Compound; System; Theory; Remark; Result
NHN(ads) → NH(ads) + N(ads) on the Ru(10-11) surface; -; rev-vdW-DF2; not checked against measurements; reaction energy (each species adsorbed separately) -1.69 eV
the reaction TiNCl3* → TiNCl2* + Cl* on N/Ti-terminated TiN(100); -; RPBE//rev-vdW-DF2; this method puts whole depositions too far uphill; reaction energy (each species adsorbed separately) 0.06 eV
amorphous SiO2 functionalized with Si-CH3 at 4.1 groups per nm²; etch step (*O)3Si(CH3) + HF(g) + HF(g) → (*O)3SiF + CH4(g) + HF(g) (HF replacing CH3, with a second HF as the proton's relay), at the Si that starts bonded to O at 1.62, O at 1.64, O at 1.67 and C at 1.85 Å, whose 1.85 Å bond breaks, 1.45 nm² cell; HSE06-D3(BJ)//r2SCAN+rVV10 with a CCSD(T) cluster correction; "not checked against measurements; may include the release of crowding strain; one patch of a glass that a learned potential made; one site of one small amorphous model"; "reaction energy (from the separated reactants to the separated products) -1.66 eV; reaction energy (from the separated reactants to the adsorbed products, before desorption) -2.05 eV; desorption energy of both gaseous products 0.39 eV"
W(110) with 3.5 Br/nm² on the terrace; etch step *WBr + *Br → WBr2(g) (the W is an adatom, and takes Br from the terrace), 1.13 nm² cell; r2SCAN+rVV10; "not checked against measurements; the open-shell product is less sure"; "reaction energy (to the separated products) 6.97 eV; desorption energy of the gaseous product 7.04 eV"
elementary step H2* → 2H* on Mo(110) in the presence of 1.1 C6H6* per nm²; 1.75 nm² cell; r2SCAN+rVV10//rev-vdW-DF2; not checked against measurements; reaction energy (each species adsorbed separately) -1.18 eV
clean (111) facet of Cu; "reaction MoCl5 → MoCl4* + Cl* at a full inhibitor layer of ethanol (bound by EtOH → C2H5O* + ½ H2; 4.7 per nm²), 1.48 nm² cell"; rev-vdW-DF2//r2SCAN+rVV10; "not checked against measurements; the inhibitors move aside, over an unknown barrier"; reaction energy (from the separated reactants to the adsorbed products) -1.70 eV
bare wurtzite ZnO(10-10); ligand transfer O* + TiF4 → O-TiF3* + F*, which hands F to a top Zn atom (originally bonded to 3 O), 1.34 nm² cell; rev-vdW-DF2//r2SCAN+rVV10; "not checked against measurements; the ligand ends on another atom"; reaction energy (from the separated reactants to the product) -1.85 eV
reaction (MeCp)* + O* → cyclo[C(CH2)CHCHCHCH]* + OH* on Rh(111); -; optB88-vdW//rev-vdW-DF2; not checked against measurements; reaction energy (each species adsorbed separately) -0.09 eV
H-passivated Si(001)-(2×1); reaction SiHSiH3(g) + H* → SiH2(SiH3)* (insertion in a surface bond) at a surface Si atom, 2.36 nm² cell; ωB97M-V//r2SCAN+rVV10; "not checked against measurements; a structure isn't fully relaxed"; reaction energy (from the separated reactants to the product) -2.79 eV
BH(a) → B(a) + H(a) dissociation step on the Ir(111) facet; -; optB88-vdW//rev-vdW-DF2; not checked against measurements; reaction energy (each species adsorbed separately) 0.29 eV
amorphous TiO2 with 4.1 OH/nm²; "reaction O-H* + Ru(EtCp)2 → O-Ru(EtCp)* + EtCpH (Ru(EtCp)2 = bis(ethylcyclopentadienyl)ruthenium) at a full inhibitor layer of aniline (bound by aniline + OH* → C6H6N* + H2O; 2.7 per nm²), less one molecule per cell,, 1.46 nm² cell"; rev-vdW-DF2//r2SCAN+rVV10; "not checked against measurements; one patch of a glass that a learned potential made; the separated products may be too high"; reaction energy (from the separated reactants to the separated products) 0.66 eV
amorphous HfO2 with 6.7 OH/nm²; "reaction [C4H9S]* + HfI4 → I* + [C4H9S]HfI3 at a full inhibitor layer of butanethiol (bound by BuSH + OH* → C4H9S* + H2O; 3.3 per nm²), less one molecule per cell,, 1.19 nm² cell"; r2SCAN+rVV10; "not checked against measurements; one patch of a glass that a learned potential made"; reaction energy (from the separated reactants to the separated products) 0.15 eV
amorphous Al2O3 with 7.2 OH per nm²; reaction O-H* + GaMe3 → O-GaMe2* + CH4 (GaMe3 = trimethylgallium), 1.11 nm² cell; rev-vdW-DF2//r2SCAN+rVV10; "not checked against measurements; one patch of a glass that a learned potential made; the slab has a lower form"; "reaction energy (from the separated reactants to the adsorbed products) -2.27 eV; reaction energy (from the separated reactants to the separated products) -2.09 eV; desorption energy of the gaseous product 0.18 eV"
otherwise H-passivated Ge(001)-2×1 surface; "reaction SiH3* + H* → SiH2* + H2(g) (elimination from an adsorbed fragment; the group's H leaves with the other site's H) at neighbouring atoms of two dimers in one row (Ge-SiH3 and Ge-H), 2.56 nm² cell"; rev-vdW-DF2//r2SCAN+rVV10; not checked against measurements; reaction energy (to the separated products, at the best site found) 0.86 eV